Relaxed structures from a DFT study of Y on Mo's site beside a vacancy of Te in free-standing monolayer 2H-MoTe2

They can include metastable forms and reference structures, such as a clean host or a free molecule. Learned potentials proposed many of the starting structures, and made any amorphous part.

A slab (Mo35Te71Y, charge +2, net moment 1 μB), relaxed in r2SCAN+rVV10:
107
Lattice="21.2375 0 0 -10.6187 18.3922 0 0 0 20" pbc="T T F"
Te -1.804 5.31 7.952
Te 1.802 5.313 7.95
Te -0.003 2.262 8.098
Te 3.514 1.978 8.179
Te 17.715 1.981 8.173
Te 5.299 5.098 8.223
Te 15.932 5.098 8.223
Te -3.577 8.229 8.215
Te 3.572 8.232 8.217
Te -0.002 8.289 8.169
Te -1.779 11.3 8.221
Te 1.777 11.301 8.222
Te -0.001 14.339 8.25
Te -5.272 17.334 8.239
Te 5.271 17.338 8.245
Te 7.051 2.05 8.278
Te 10.615 2.061 8.265
Te 14.179 2.05 8.277
Te 8.844 5.105 8.281
Te 12.386 5.105 8.282
Te 7.093 8.171 8.26
Te 10.615 8.166 8.284
Te 14.138 8.17 8.256
Te 8.856 11.232 8.315
Te 12.375 11.231 8.313
Te -5.325 11.251 8.263
Te 5.322 11.254 8.265
Te -7.08 14.288 8.303
Te -3.547 14.318 8.287
Te 3.545 14.32 8.289
Te 7.076 14.289 8.304
Te -1.766 17.392 8.275
Te 1.762 17.392 8.275
Te 10.615 14.31 8.374
Te -8.836 17.347 8.409
Te 8.84 17.354 8.419
Mo -1.793 3.394 9.752
Mo 1.778 3.402 9.752
Mo -0.002 6.145 9.877
Mo 5.193 3.068 10.012
Mo 16.036 3.066 10.012
Mo -3.471 6.121 9.962
Mo 3.467 6.123 9.963
Mo -1.781 9.24 9.989
Mo 1.776 9.241 9.99
Mo 15.906 9.197 10.048
Mo -0.002 12.287 10.037
Mo 10.616 0.038 10.073
Mo 8.835 3.057 10.073
Mo 12.396 3.057 10.072
Mo 7.036 6.123 10.053
Mo 10.615 6.131 10.08
Mo 14.196 6.125 10.051
Mo 5.326 9.2 10.051
Mo 8.842 9.168 10.09
Mo 12.391 9.167 10.088
Mo -7.067 12.242 10.095
Mo 7.063 12.245 10.098
Mo 10.616 12.241 10.132
Mo -3.54 12.255 10.057
Mo 3.537 12.257 10.06
Mo -5.316 15.341 10.098
Mo -1.758 15.341 10.066
Mo 1.756 15.342 10.067
Mo 5.314 15.342 10.101
Mo -6.963 18.335 10.077
Mo 6.962 18.348 10.08
Mo -3.567 18.385 10.064
Mo 3.562 18.388 10.065
Mo -8.789 15.234 10.174
Mo 8.784 15.235 10.174
Y 0.007 0.369 10.473
Te 3.205 2.069 11.717
Te 18.017 2.078 11.724
Te -0.003 8.173 11.733
Te 6.985 2.067 11.827
Te 14.244 2.068 11.829
Te -1.681 5.142 11.761
Te 1.678 5.146 11.763
Te 5.213 5.102 11.803
Te 16.018 5.103 11.801
Te -3.514 8.159 11.785
Te 3.509 8.162 11.787
Te -1.758 11.237 11.834
Te 1.753 11.238 11.835
Te 10.615 2.062 11.883
Te 8.819 5.106 11.86
Te 12.413 5.107 11.859
Te 7.053 8.15 11.871
Te 14.18 8.15 11.871
Te 10.616 8.153 11.891
Te -5.284 11.212 11.872
Te 5.28 11.214 11.875
Te 8.829 11.202 11.901
Te 12.404 11.201 11.899
Te -7.008 14.232 11.939
Te 7.006 14.236 11.944
Te -3.517 14.297 11.861
Te -0.002 14.309 11.863
Te 3.514 14.299 11.863
Te -5.248 17.367 11.924
Te -1.769 17.391 11.86
Te 1.764 17.392 11.861
Te 5.246 17.372 11.923
Te 10.616 14.271 11.951
Te -8.637 17.249 12.049
Te 8.64 17.26 12.05

A slab (Mo35Te71Y, net moment 1 μB), relaxed in r2SCAN+rVV10:
107
Lattice="21.2375 0 0 -10.6187 18.3922 0 0 0 20" pbc="T T F"
Te 0 2.25 7.985
Te -1.805 5.26 8.044
Te 1.806 5.254 8.05
Te 3.529 2.013 8.227
Te 17.712 2.008 8.227
Te -3.565 8.22 8.244
Te 3.567 8.219 8.244
Te 0.001 8.261 8.213
Te 7.072 2.048 8.3
Te 14.168 2.047 8.299
Te 10.62 2.055 8.308
Te 5.312 5.106 8.265
Te 8.851 5.105 8.31
Te 12.39 5.105 8.31
Te 15.929 5.106 8.263
Te 7.093 8.173 8.294
Te 10.62 8.169 8.318
Te 14.147 8.173 8.295
Te -5.315 11.248 8.297
Te 5.316 11.246 8.296
Te 8.857 11.238 8.327
Te 12.384 11.239 8.328
Te -1.775 11.284 8.257
Te 1.776 11.284 8.257
Te -7.062 14.284 8.308
Te -3.537 14.316 8.306
Te 0 14.327 8.286
Te 3.537 14.314 8.305
Te 7.063 14.282 8.309
Te -8.805 17.338 8.349
Te -5.262 17.348 8.278
Te 5.26 17.345 8.272
Te 8.8 17.332 8.344
Te -1.758 17.383 8.295
Te 1.758 17.382 8.296
Te 10.62 14.321 8.374
Mo -1.707 3.301 9.814
Mo 1.713 3.293 9.821
Mo 0.001 6.137 9.921
Mo 15.991 3.067 10.048
Mo -3.497 6.147 10.007
Mo 3.5 6.147 10.009
Mo -1.781 9.229 10.029
Mo 1.782 9.229 10.028
Mo 10.619 0.013 10.1
Mo 5.25 3.067 10.051
Mo 8.839 3.064 10.103
Mo 12.402 3.062 10.102
Mo 7.061 6.13 10.085
Mo 10.621 6.126 10.108
Mo 14.181 6.128 10.084
Mo 5.314 9.193 10.078
Mo 8.844 9.186 10.111
Mo 12.395 9.186 10.111
Mo 15.926 9.194 10.078
Mo 7.067 12.249 10.112
Mo -7.066 12.252 10.113
Mo -3.531 12.263 10.085
Mo 0 12.273 10.067
Mo 3.532 12.261 10.084
Mo 10.62 12.251 10.135
Mo -5.305 15.329 10.11
Mo -1.761 15.339 10.092
Mo 1.761 15.338 10.091
Mo 5.305 15.329 10.108
Mo 6.988 18.342 10.079
Mo -6.991 18.353 10.082
Mo -3.53 18.388 10.091
Mo 3.534 18.387 10.089
Mo -8.774 15.258 10.155
Mo 8.777 15.258 10.154
Y -0.005 0.368 10.312
Te 3.295 2.081 11.743
Te 17.95 2.076 11.734
Te -1.684 5.11 11.781
Te 1.686 5.111 11.781
Te 5.241 5.107 11.839
Te 16.001 5.105 11.839
Te -3.511 8.161 11.834
Te 0.001 8.157 11.769
Te 3.513 8.162 11.834
Te 7.016 2.059 11.869
Te 10.62 2.053 11.897
Te 14.226 2.058 11.867
Te 8.829 5.107 11.891
Te 12.413 5.107 11.891
Te 7.06 8.16 11.891
Te 10.62 8.163 11.905
Te 14.18 8.159 11.891
Te -5.284 11.22 11.889
Te -1.757 11.232 11.863
Te 1.758 11.232 11.862
Te 5.285 11.218 11.888
Te 8.837 11.222 11.913
Te 12.402 11.223 11.914
Te -7.019 14.257 11.943
Te -3.52 14.301 11.886
Te 0 14.302 11.881
Te 3.521 14.3 11.885
Te 7.02 14.254 11.94
Te 10.62 14.304 11.925
Te -5.262 17.376 11.913
Te -1.763 17.38 11.893
Te 1.765 17.38 11.892
Te 5.261 17.373 11.914
Te -8.687 17.298 12.015
Te 8.682 17.29 12.014

A slab (Mo35Te71Y, net moment 3 μB), relaxed in r2SCAN+rVV10:
107
Lattice="21.2375 0 0 -10.6187 18.3922 0 0 0 20" pbc="T T F"
Te 0 2.234 7.971
Te -1.807 5.248 8.061
Te 1.809 5.248 8.06
Te 0.002 8.267 8.21
Te 3.5 2.029 8.259
Te 17.738 2.027 8.258
Te 7.063 2.051 8.312
Te 10.62 2.059 8.323
Te 14.177 2.051 8.314
Te 5.309 5.103 8.278
Te 8.848 5.105 8.328
Te 12.392 5.104 8.326
Te 15.93 5.103 8.277
Te -3.565 8.215 8.254
Te 3.568 8.215 8.255
Te 7.092 8.17 8.306
Te 10.62 8.166 8.332
Te 14.148 8.169 8.308
Te -5.314 11.245 8.305
Te 5.317 11.245 8.306
Te 8.856 11.235 8.339
Te 12.384 11.235 8.338
Te -1.775 11.287 8.264
Te 1.778 11.288 8.262
Te -7.061 14.282 8.318
Te -3.539 14.319 8.313
Te 0.001 14.332 8.293
Te 3.541 14.319 8.315
Te 7.064 14.283 8.318
Te -5.266 17.354 8.283
Te -1.759 17.388 8.308
Te 1.761 17.388 8.307
Te 5.268 17.352 8.283
Te 10.621 14.316 8.383
Te -8.803 17.333 8.357
Te 8.805 17.332 8.358
Mo -1.633 3.298 9.829
Mo 1.632 3.299 9.829
Mo 0.003 6.142 9.917
Mo -3.495 6.141 10.02
Mo 3.494 6.141 10.02
Mo -1.778 9.228 10.032
Mo 1.78 9.231 10.032
Mo 7.081 0 10.101
Mo 10.62 0.016 10.111
Mo 5.246 3.071 10.065
Mo 8.833 3.061 10.117
Mo 12.405 3.063 10.117
Mo 15.997 3.072 10.066
Mo 7.055 6.13 10.1
Mo 10.621 6.125 10.124
Mo 14.184 6.127 10.1
Mo -5.309 9.193 10.088
Mo 5.314 9.192 10.088
Mo 8.843 9.183 10.124
Mo 12.396 9.184 10.124
Mo -7.065 12.248 10.122
Mo 10.621 12.247 10.146
Mo -3.532 12.265 10.091
Mo 0.002 12.276 10.072
Mo 3.532 12.263 10.092
Mo 7.066 12.25 10.122
Mo -5.306 15.333 10.118
Mo -1.761 15.34 10.1
Mo 1.762 15.341 10.1
Mo 5.309 15.333 10.118
Mo -6.994 18.348 10.092
Mo 6.996 18.346 10.092
Mo 3.539 18.39 10.102
Mo -8.775 15.257 10.164
Mo 8.778 15.255 10.164
Y 0.003 0.362 10.331
Te 3.253 2.09 11.732
Te 17.985 2.088 11.735
Te -1.667 5.111 11.791
Te 1.668 5.111 11.792
Te -3.505 8.16 11.841
Te 0.002 8.157 11.772
Te 3.507 8.161 11.84
Te 7.007 2.059 11.885
Te 10.62 2.054 11.91
Te 14.232 2.059 11.883
Te 5.234 5.106 11.856
Te 8.825 5.107 11.904
Te 12.414 5.106 11.906
Te 16.006 5.105 11.857
Te 7.057 8.16 11.905
Te 10.62 8.163 11.919
Te 14.183 8.159 11.903
Te -5.281 11.219 11.897
Te -1.756 11.233 11.866
Te 1.758 11.234 11.868
Te 5.284 11.219 11.897
Te 8.837 11.222 11.924
Te 12.403 11.222 11.925
Te -7.018 14.254 11.95
Te -3.521 14.303 11.894
Te 0.001 14.304 11.888
Te 3.523 14.303 11.893
Te 10.621 14.301 11.935
Te -5.264 17.379 11.926
Te -1.765 17.382 11.901
Te 1.767 17.382 11.902
Te 5.266 17.378 11.926
Te 7.021 14.255 11.951
Te -8.681 17.288 12.029
Te 8.686 17.288 12.029

A slab (Mo35Te71Y, charge +1, net moment 2 μB), relaxed in r2SCAN+rVV10:
107
Lattice="21.2375 0 0 -10.6187 18.3922 0 0 0 20" pbc="T T F"
Te -0.015 2.257 8.038
Te -1.801 5.31 7.964
Te 1.806 5.266 8.017
Te 3.521 2.014 8.22
Te 17.724 1.98 8.181
Te 5.309 5.107 8.247
Te 15.938 5.094 8.234
Te -3.571 8.227 8.229
Te 3.57 8.224 8.221
Te 0.005 8.279 8.184
Te -1.782 11.297 8.232
Te 1.774 11.293 8.236
Te 5.254 17.329 8.236
Te 14.184 2.046 8.281
Te 7.066 2.052 8.29
Te 10.621 2.058 8.285
Te 8.851 5.105 8.292
Te 12.394 5.104 8.293
Te 7.095 8.17 8.275
Te 10.619 8.166 8.298
Te 14.144 8.171 8.269
Te 5.316 11.245 8.275
Te 8.856 11.233 8.314
Te 12.378 11.235 8.32
Te -5.325 11.255 8.278
Te -7.083 14.297 8.309
Te -3.551 14.325 8.296
Te -0.006 14.335 8.264
Te 3.536 14.313 8.289
Te 7.064 14.279 8.3
Te -5.285 17.357 8.273
Te -1.767 17.39 8.282
Te 1.758 17.387 8.283
Te 10.615 14.313 8.372
Te 8.811 17.336 8.388
Te -8.849 17.358 8.383
Mo -1.753 3.385 9.747
Mo 1.718 3.327 9.81
Mo -0.011 6.144 9.89
Mo 5.24 3.075 10.04
Mo 16.036 3.058 10.016
Mo -3.469 6.118 9.972
Mo 3.493 6.151 9.987
Mo -1.777 9.239 10.001
Mo 1.784 9.234 10.005
Mo -0.006 12.281 10.047
Mo 7.076 0 10.08
Mo 10.616 0.024 10.083
Mo 8.845 3.066 10.087
Mo 12.411 3.055 10.082
Mo 7.058 6.128 10.068
Mo 10.622 6.127 10.091
Mo 14.202 6.124 10.062
Mo 5.315 9.194 10.058
Mo 8.846 9.18 10.096
Mo 12.396 9.172 10.096
Mo 15.911 9.197 10.059
Mo 7.063 12.242 10.099
Mo 10.614 12.243 10.131
Mo -7.072 12.253 10.103
Mo -3.538 12.263 10.067
Mo 3.534 12.26 10.066
Mo -5.319 15.338 10.105
Mo -1.763 15.345 10.077
Mo 1.758 15.337 10.073
Mo 5.303 15.335 10.098
Mo 6.951 18.324 10.063
Mo -7.008 18.361 10.089
Mo 3.561 18.384 10.068
Mo 8.773 15.232 10.163
Mo -8.797 15.258 10.166
Y -0.033 0.377 10.41
Te 3.286 2.096 11.741
Te 18.046 2.061 11.699
Te 0 8.168 11.744
Te 14.254 2.06 11.837
Te -1.677 5.127 11.766
Te 1.681 5.138 11.769
Te 5.235 5.115 11.825
Te 16.024 5.092 11.808
Te -3.51 8.155 11.794
Te 3.512 8.167 11.814
Te -1.76 11.236 11.844
Te 1.753 11.236 11.842
Te 7.015 2.067 11.854
Te 10.626 2.058 11.886
Te 8.83 5.109 11.876
Te 12.421 5.105 11.868
Te 7.058 8.157 11.875
Te 10.62 8.158 11.894
Te 14.183 8.151 11.878
Te -5.287 11.219 11.875
Te 5.28 11.213 11.875
Te 8.83 11.211 11.905
Te 12.401 11.21 11.903
Te 7.004 14.235 11.937
Te -7.024 14.252 11.94
Te -3.524 14.303 11.871
Te -0.004 14.306 11.867
Te 3.514 14.297 11.87
Te 10.612 14.283 11.939
Te -5.266 17.381 11.913
Te -1.765 17.386 11.878
Te 1.769 17.387 11.867
Te 5.248 17.365 11.92
Te -8.683 17.288 12.035
Te 8.639 17.255 12.036

A slab (Mo35Te71Y, charge +1, net moment 4 μB), relaxed in r2SCAN+rVV10:
107
Lattice="21.2375 0 0 -10.6187 18.3922 0 0 0 20" pbc="T T F"
Te -1.821 5.261 8.015
Te 1.817 5.26 8.015
Te -0.001 2.268 8.053
Te 3.525 2.013 8.21
Te 17.711 2.013 8.212
Te 5.306 5.11 8.237
Te 15.929 5.109 8.238
Te -3.57 8.219 8.215
Te -0.001 8.244 8.2
Te 3.568 8.219 8.215
Te -1.774 11.277 8.225
Te 1.772 11.277 8.225
Te -5.255 17.346 8.236
Te 5.253 17.346 8.238
Te 7.067 2.054 8.268
Te 10.618 2.059 8.271
Te 14.168 2.054 8.269
Te 8.848 5.108 8.276
Te 12.387 5.108 8.276
Te 7.092 8.172 8.258
Te 10.618 8.169 8.28
Te 14.143 8.172 8.258
Te -5.316 11.243 8.26
Te 5.313 11.243 8.26
Te 8.854 11.234 8.287
Te 12.381 11.234 8.287
Te -7.059 14.274 8.267
Te -3.536 14.311 8.27
Te -0.001 14.324 8.252
Te 3.534 14.311 8.271
Te 7.055 14.274 8.269
Te 10.617 14.314 8.333
Te -8.78 17.316 8.293
Te 8.776 17.315 8.293
Te -1.758 17.384 8.261
Te 1.756 17.384 8.262
Mo -1.737 3.346 9.819
Mo 1.735 3.344 9.819
Mo -0.002 6.097 9.903
Mo 5.246 3.075 10.028
Mo 15.988 3.075 10.029
Mo -3.491 6.149 9.99
Mo 3.488 6.149 9.989
Mo -1.789 9.224 10.003
Mo 1.787 9.224 10.003
Mo 5.316 9.191 10.046
Mo 15.919 9.192 10.046
Mo -0.001 12.268 10.036
Mo -6.984 18.339 10.048
Mo 6.982 18.338 10.05
Mo 10.617 0.018 10.065
Mo 8.838 3.066 10.069
Mo 12.397 3.066 10.07
Mo 7.057 6.133 10.054
Mo 10.618 6.129 10.074
Mo 14.178 6.133 10.055
Mo 8.842 9.185 10.075
Mo 12.393 9.185 10.075
Mo -7.069 12.246 10.075
Mo 7.066 12.246 10.076
Mo 10.617 12.247 10.096
Mo -3.532 12.257 10.051
Mo 3.529 12.257 10.051
Mo -8.773 15.246 10.114
Mo 8.77 15.246 10.115
Mo -5.307 15.328 10.072
Mo -1.762 15.337 10.057
Mo 1.759 15.337 10.058
Mo 5.304 15.328 10.073
Mo -3.534 18.39 10.056
Mo 3.532 18.39 10.057
Y -0.002 0.249 10.26
Te 3.306 2.071 11.714
Te 17.929 2.072 11.714
Te -0.001 8.15 11.739
Te 7.019 2.06 11.838
Te 14.215 2.06 11.839
Te -1.708 5.137 11.792
Te 1.705 5.136 11.791
Te 5.245 5.115 11.814
Te 15.99 5.115 11.814
Te -3.522 8.174 11.811
Te 3.52 8.173 11.811
Te -1.759 11.233 11.834
Te 1.756 11.232 11.834
Te -0.002 14.302 11.849
Te 10.617 2.056 11.867
Te 8.829 5.11 11.859
Te 12.406 5.11 11.86
Te 7.063 8.162 11.862
Te 10.618 8.166 11.872
Te 14.172 8.163 11.862
Te -5.289 11.22 11.855
Te 5.286 11.22 11.856
Te 8.837 11.221 11.879
Te 12.398 11.221 11.879
Te -7.018 14.247 11.905
Te 7.016 14.247 11.906
Te -3.522 14.298 11.851
Te 3.519 14.298 11.852
Te 10.617 14.297 11.887
Te -5.253 17.37 11.882
Te -1.763 17.38 11.858
Te 1.76 17.38 11.859
Te 5.25 17.369 11.884
Te -8.667 17.274 11.984
Te 8.664 17.273 11.985

A slab (Mo35Te71Y, charge +1, net moment 2 μB), relaxed in HSE06:
107
Lattice="21.0747 0 0 -10.5374 18.2512 0 0 0 20" pbc="T T F"
Te 1.791 5.231 8.028
Te -1.796 5.289 7.965
Te -0.021 2.257 8.08
Te 17.562 1.942 8.188
Te 3.521 1.979 8.225
Te 15.81 5.063 8.228
Te -3.546 8.171 8.239
Te 0.007 8.212 8.201
Te 3.542 8.164 8.228
Te -1.766 11.205 8.246
Te 1.759 11.201 8.25
Te 5.198 17.181 8.236
Te 7.022 2.03 8.295
Te 10.539 2.038 8.285
Te 14.067 2.026 8.286
Te 5.271 5.072 8.251
Te 8.785 5.066 8.293
Te 12.296 5.066 8.294
Te 7.041 8.109 8.281
Te 10.537 8.107 8.302
Te 14.034 8.112 8.276
Te 8.787 11.149 8.322
Te -5.282 11.169 8.288
Te 5.273 11.156 8.284
Te 12.287 11.15 8.329
Te -7.019 14.181 8.314
Te -3.519 14.209 8.308
Te -0.007 14.217 8.274
Te 3.504 14.195 8.299
Te 7.001 14.163 8.302
Te -5.234 17.213 8.282
Te -1.749 17.248 8.287
Te 1.74 17.245 8.289
Te 10.537 14.204 8.389
Te -8.754 17.209 8.381
Te 8.714 17.187 8.383
Mo -1.799 3.384 9.739
Mo 1.759 3.301 9.815
Mo -0.015 6.098 9.902
Mo 5.216 3.055 10.037
Mo 15.901 3.053 10.008
Mo -3.456 6.074 9.972
Mo 3.471 6.113 9.989
Mo -1.761 9.164 10.008
Mo 1.772 9.16 10.012
Mo 10.535 0.022 10.08
Mo 8.785 3.042 10.082
Mo 12.309 3.032 10.075
Mo 7.008 6.081 10.063
Mo 10.54 6.082 10.085
Mo 14.092 6.076 10.057
Mo 5.274 9.122 10.06
Mo 8.778 9.111 10.095
Mo 12.299 9.102 10.095
Mo 15.786 9.128 10.061
Mo 7.004 12.147 10.101
Mo 10.533 12.144 10.132
Mo -7.012 12.158 10.107
Mo -3.509 12.163 10.073
Mo -0.006 12.182 10.053
Mo 3.506 12.161 10.07
Mo -5.274 15.212 10.109
Mo -1.746 15.222 10.08
Mo 1.741 15.214 10.076
Mo 5.256 15.212 10.099
Mo -6.929 18.215 10.098
Mo -3.506 18.241 10.08
Mo 3.529 18.232 10.066
Mo 6.867 18.166 10.065
Mo -8.709 15.134 10.168
Mo 8.687 15.104 10.162
Y -0.028 0.319 10.384
Te 17.871 2.035 11.689
Te 3.31 2.074 11.747
Te 0.001 8.102 11.747
Te 6.975 2.049 11.843
Te 14.137 2.044 11.818
Te -1.683 5.09 11.763
Te 1.679 5.098 11.767
Te 5.202 5.079 11.815
Te 15.893 5.059 11.802
Te -3.488 8.093 11.791
Te 3.489 8.104 11.813
Te -1.746 11.145 11.844
Te 1.741 11.146 11.841
Te 10.546 2.041 11.875
Te 8.765 5.07 11.864
Te 12.323 5.066 11.855
Te 7.006 8.092 11.866
Te 10.537 8.094 11.884
Te 14.07 8.087 11.869
Te -5.245 11.13 11.874
Te 5.239 11.122 11.871
Te 8.761 11.123 11.898
Te 12.308 11.122 11.897
Te -6.963 14.137 11.942
Te 6.942 14.12 11.937
Te -3.492 14.188 11.869
Te -0.003 14.192 11.865
Te 3.483 14.181 11.865
Te 10.532 14.174 11.924
Te -5.208 17.238 11.912
Te -1.745 17.249 11.873
Te 1.749 17.25 11.859
Te 5.188 17.22 11.92
Te -8.595 17.148 12.035
Te 8.553 17.113 12.025

A slab (Mo35Te71Y, charge +1, net moment 4 μB), relaxed in HSE06:
107
Lattice="21.0747 0 0 -10.5374 18.2512 0 0 0 20" pbc="T T F"
Te -1.805 5.219 8.022
Te 1.805 5.218 8.022
Te 0 2.256 8.066
Te 3.509 1.99 8.223
Te 17.567 1.99 8.223
Te 5.267 5.074 8.24
Te 15.808 5.075 8.24
Te -3.541 8.156 8.221
Te 0 8.176 8.212
Te 3.541 8.156 8.221
Te -1.76 11.188 8.231
Te 1.759 11.188 8.231
Te -5.206 17.205 8.241
Te 5.206 17.205 8.241
Te 7.017 2.034 8.274
Te 10.537 2.04 8.273
Te 14.058 2.033 8.275
Te 8.782 5.069 8.278
Te 12.293 5.069 8.278
Te 7.039 8.11 8.262
Te 10.537 8.108 8.283
Te 14.035 8.11 8.262
Te 8.785 11.148 8.293
Te 12.29 11.148 8.294
Te -5.272 11.154 8.267
Te 5.271 11.154 8.267
Te -6.996 14.16 8.269
Te -3.506 14.198 8.277
Te 0 14.21 8.258
Te 3.506 14.197 8.277
Te 6.995 14.16 8.269
Te 10.537 14.204 8.347
Te -8.69 17.173 8.296
Te -1.741 17.246 8.265
Te 1.741 17.246 8.265
Te 8.69 17.173 8.296
Mo -1.735 3.326 9.824
Mo 1.735 3.325 9.824
Mo 0 6.043 9.909
Mo 5.215 3.058 10.025
Mo 15.86 3.058 10.025
Mo -3.464 6.103 9.989
Mo 3.465 6.103 9.989
Mo 7.005 6.086 10.05
Mo 14.07 6.086 10.05
Mo 5.277 9.119 10.045
Mo 15.798 9.119 10.045
Mo -1.776 9.152 10.003
Mo 1.776 9.152 10.003
Mo 0 12.171 10.036
Mo 10.537 0.016 10.062
Mo 8.775 3.042 10.064
Mo 12.3 3.042 10.064
Mo 10.537 6.083 10.069
Mo 8.776 9.114 10.072
Mo 12.299 9.114 10.072
Mo 10.537 12.147 10.095
Mo -7.009 12.152 10.075
Mo -3.502 12.16 10.05
Mo 3.502 12.16 10.05
Mo 7.008 12.151 10.075
Mo -8.688 15.121 10.114
Mo 8.687 15.12 10.114
Mo -5.262 15.206 10.073
Mo -1.745 15.217 10.056
Mo 1.745 15.217 10.056
Mo 5.262 15.206 10.073
Mo -6.909 18.194 10.054
Mo -3.502 18.24 10.056
Mo 3.502 18.24 10.056
Mo 6.908 18.194 10.054
Y -0.001 0.221 10.248
Te 3.309 2.052 11.712
Te 17.766 2.052 11.712
Te 0 8.086 11.731
Te 6.973 2.043 11.826
Te 14.102 2.043 11.826
Te -1.698 5.097 11.793
Te 1.698 5.097 11.792
Te 5.21 5.078 11.807
Te 8.764 5.071 11.847
Te 12.311 5.071 11.847
Te 15.865 5.078 11.807
Te -3.495 8.11 11.805
Te 3.495 8.11 11.805
Te -5.245 11.13 11.848
Te -1.744 11.144 11.828
Te 1.744 11.144 11.828
Te 5.245 11.13 11.848
Te -3.49 14.185 11.844
Te 0 14.188 11.841
Te 3.49 14.184 11.844
Te 10.537 2.039 11.855
Te 7.012 8.098 11.852
Te 10.537 8.102 11.861
Te 14.063 8.098 11.852
Te 8.768 11.133 11.87
Te 12.306 11.133 11.87
Te -6.957 14.133 11.904
Te 6.956 14.133 11.904
Te 10.537 14.187 11.872
Te -5.199 17.228 11.882
Te -1.744 17.244 11.851
Te 1.744 17.244 11.851
Te 5.198 17.228 11.882
Te -8.584 17.134 11.978
Te 8.583 17.134 11.978

A slab (Mo35Te71Y, charge +1), relaxed in HSE06:
107
Lattice="21.0747 0 0 -10.5374 18.2512 0 0 0 20" pbc="T T F"
Te 1.79 5.226 8.029
Te -1.797 5.286 7.964
Te -0.02 2.25 8.077
Te 17.563 1.94 8.188
Te 3.526 1.982 8.217
Te 15.81 5.062 8.226
Te -3.546 8.172 8.237
Te 0.006 8.21 8.198
Te 3.541 8.162 8.223
Te -1.767 11.205 8.243
Te 1.757 11.2 8.246
Te 5.197 17.179 8.232
Te 7.025 2.029 8.292
Te 10.54 2.038 8.284
Te 14.07 2.026 8.286
Te 5.272 5.07 8.25
Te 8.787 5.066 8.29
Te 12.297 5.065 8.292
Te 7.041 8.108 8.277
Te 10.538 8.106 8.299
Te 14.034 8.111 8.275
Te 8.787 11.148 8.319
Te -5.283 11.17 8.287
Te 5.272 11.154 8.28
Te 12.287 11.151 8.327
Te -7.02 14.182 8.311
Te -3.521 14.209 8.306
Te -0.008 14.217 8.271
Te 3.502 14.193 8.295
Te 6.999 14.162 8.3
Te -5.237 17.214 8.285
Te -1.749 17.248 8.284
Te 1.74 17.245 8.286
Te 10.537 14.205 8.388
Te -8.763 17.216 8.386
Te 8.711 17.184 8.379
Mo -1.791 3.38 9.737
Mo 1.766 3.29 9.813
Mo -0.016 6.096 9.9
Mo 5.217 3.05 10.035
Mo 15.904 3.054 10.007
Mo -3.459 6.075 9.97
Mo 3.471 6.113 9.985
Mo -1.761 9.164 10.006
Mo 1.772 9.158 10.008
Mo 10.535 0.021 10.078
Mo 8.784 3.043 10.08
Mo 12.31 3.032 10.074
Mo 7.011 6.08 10.06
Mo 10.542 6.081 10.083
Mo 14.093 6.074 10.056
Mo 5.273 9.119 10.056
Mo 8.778 9.11 10.091
Mo 12.299 9.102 10.093
Mo 15.786 9.129 10.06
Mo 7.004 12.144 10.096
Mo 10.533 12.144 10.13
Mo -7.013 12.16 10.106
Mo -3.509 12.164 10.071
Mo -0.007 12.182 10.05
Mo 3.504 12.159 10.066
Mo -5.276 15.212 10.108
Mo -1.747 15.222 10.078
Mo 1.74 15.212 10.073
Mo 5.253 15.21 10.095
Mo -6.934 18.225 10.097
Mo -3.502 18.243 10.078
Mo 3.53 18.23 10.064
Mo 6.866 18.16 10.063
Mo -8.707 15.134 10.166
Mo 8.685 15.104 10.161
Y -0.04 0.323 10.389
Te 17.876 2.028 11.685
Te 0.001 8.101 11.744
Te 6.977 2.049 11.842
Te 14.14 2.043 11.816
Te 3.315 2.077 11.753
Te -1.684 5.089 11.759
Te 1.681 5.095 11.761
Te 5.204 5.079 11.81
Te 15.894 5.058 11.803
Te -3.488 8.094 11.789
Te 3.488 8.103 11.81
Te -1.746 11.145 11.842
Te 1.74 11.144 11.837
Te 10.547 2.041 11.873
Te 8.767 5.07 11.862
Te 12.323 5.065 11.854
Te 7.006 8.091 11.863
Te 10.537 8.094 11.882
Te 14.07 8.086 11.867
Te -5.246 11.131 11.872
Te 5.238 11.119 11.867
Te 8.761 11.122 11.895
Te 12.307 11.122 11.895
Te -6.964 14.139 11.943
Te 6.939 14.116 11.933
Te -3.493 14.189 11.867
Te -0.004 14.191 11.862
Te 3.481 14.179 11.862
Te 10.533 14.173 11.922
Te -5.21 17.24 11.906
Te -1.744 17.248 11.872
Te 1.749 17.248 11.857
Te 5.187 17.216 11.919
Te 8.548 17.105 12.026
Te -8.6 17.154 12.036
